Computed values

Task: estimate the r2SCAN+U result for Ni5O8 (space group P3121, trigonal).
Answer: V/N 9 Å³ per atom